Calculated properties

Crystal  Symmetry  Theory  Result
Ba2Co2PaO6 (barium cobalt protactinium oxide)  R-3m  r2SCAN+U  mean net atomic charge of Ba from Bader analysis 1.59 e; mean net atomic charge of Co from Bader analysis 0.94 e; mean net atomic charge of Pa from Bader analysis 2.89 e; mean net atomic charge of O from Bader analysis -1.33 e
GeInSe3Tl  P21/m  r2SCAN+rVV10  mean net atomic charge of Tl from Bader analysis 0.59 e; mean net atomic charge of In from Bader analysis 1.24 e; mean net atomic charge of Ge from Bader analysis 0.58 e; mean net atomic charge of Se from Bader analysis -0.80 e
intermetallic Ca3Y2Mg4  P-3m1  r2SCAN meta-GGA  mean net atomic charge of Ca from Bader analysis 1.18 e; mean net atomic charge of Y from Bader analysis 0.52 e; mean net atomic charge of Mg from Bader analysis -1.15 e
C17H16O  P21  r2SCAN+rVV10  mean net atomic charge of C from Bader analysis 0.02 e; mean net atomic charge of H from Bader analysis 0.05 e; mean net atomic charge of O from Bader analysis -1.17 e
Tl (thallium metal)  Fm-3m  r2SCAN meta-GGA  mean net atomic charge of Tl from Bader analysis 0.00 e
intermetallic TaMoAu  P21/m  r2SCAN meta-GGA  mean net atomic charge of Ta from Bader analysis 1.02 e; mean net atomic charge of Mo from Bader analysis -0.18 e; mean net atomic charge of Au from Bader analysis -0.85 e
intermetallic Ca3Au3Ga  C2/m  r2SCAN meta-GGA  mean net atomic charge of Ca from Bader analysis 1.41 e; mean net atomic charge of Au from Bader analysis -1.42 e; mean net atomic charge of Ga from Bader analysis 0.03 e
Cs2BeCrS4 (cesium beryllium chromium sulfide)  Fddd  r2SCAN+rVV10  mean net atomic charge of Cs from Bader analysis 0.83 e; mean net atomic charge of Be from Bader analysis 1.67 e; mean net atomic charge of Cr from Bader analysis 1.36 e; mean net atomic charge of S from Bader analysis -1.17 e
Ca2La3YTe6 (calcium lanthanum yttrium telluride)  C2/m  r2SCAN+rVV10  mean net atomic charge of Ca from Bader analysis 1.42 e; mean net atomic charge of La from Bader analysis 1.49 e; mean net atomic charge of Y from Bader analysis 1.71 e; mean net atomic charge of Te from Bader analysis -1.51 e
RbSO2F  P21/m  r2SCAN meta-GGA  mean net atomic charge of Rb from Bader analysis 0.91 e; mean net atomic charge of S from Bader analysis 2.53 e; mean net atomic charge of O from Bader analysis -1.38 e; mean net atomic charge of F from Bader analysis -0.68 e
EuTl3  Pm-3m  r2SCAN meta-GGA  mean net atomic charge of Eu from Bader analysis 1.24 e; mean net atomic charge of Tl from Bader analysis -0.41 e
TaNbC (tantalum niobium carbide)  C2/m  r2SCAN meta-GGA  mean net atomic charge of Ta from Bader analysis 0.92 e; mean net atomic charge of Nb from Bader analysis 1.02 e; mean net atomic charge of C from Bader analysis -1.94 e